DFT results

1. CaKClBr<sub>2</sub> [No. 63]: PBEsol S-wave velocity of the polycrystalline material 1.904 km s⁻¹, θ<sub>D</sub> from the mean sound velocity 204.1 K
2. La<sub>8</sub>As<sub>2</sub>Te<sub>4</sub>SeS [No. 12]: PBEsol lowest optical phonon frequency at Γ (imaginary shown as negative) 61.09 cm-1
3. GaZnMn<sub>2</sub> [No. 139]: PET-OMat-S (machine-learned potential) volume 13.4 Å³ per atom
4. FeCo2Pt4Ni [P2/m], -0.5% biaxial strain in the (100) plane: PBEsol distance from Ni to its farthest first-shell neighbor 2.659 angstrom, strain component in the direction normal to (100) 0.488 %